First-principles data

[r2SCAN+rVV10] F-covered monoclinic HfO2(-111), 18.3 F atoms/nm², etch step *HfF5 + HCl(g) → *HfF5-Cl + H (on 1 F) (HCl splitting its H-Cl bond), 1.31 nm² surface cell (remark: the surface is metastable, as it has a lower form): r(Hf-Cl) at the TS, bond formed = 2.72 Å, Cl-H separation at the saddle point (bond broken in the reaction) = 1.40 Å, lower bound on the imaginary frequency of the first-order saddle point = 227 cm⁻¹